Q: What does DFT (PBEsol) give for neutral interstitial oxygen (O_i) in NaCrO2 in No. 12 (32 atoms per supercell, pure elements as reference)?
A: The energy of formation is 2.0 eV.

Task: estimate the DFT (PBEsol) result for a neutral selenium antisite on the ruthenium site (Se_Ru) in RuSeTe in No. 31 (24 atoms per supercell, pure elements as reference) (remark: doubtful: it includes the strain energy of another functional's geometry).
Answer: energy of formation 2.8 eV

Q: What does PET-OMat-S (machine-learned potential) give for a neutral B interstitial in Ti2MoWH2 in Cm (24-atom cell, from the pure elements)?
A: The energy of formation is 0.6 eV.

Task: estimate the r²SCAN+rVV10 result for a neutral S vacancy in Pd4S in P-421c (40-atom cell, Pd-rich) (remark: doubtful: it includes the strain energy of another functional's geometry).
Answer: energy of formation 1.3 eV